Simulation summary

compound; space group; system; theory; result
CrAmOS₂; C2/m, No. 12; -; r2SCAN; "opposite-spin valence band edge below the VBM 0.31 eV; absolute difference between majority- and minority-spin CBM energies 0.72 eV"
La-Y-Au-Ga compound LaYAuGa; F4̄3m, No. 216; 197Au Mössbauer effect; r2SCAN; Au quadrupole splitting 0.00 mm/s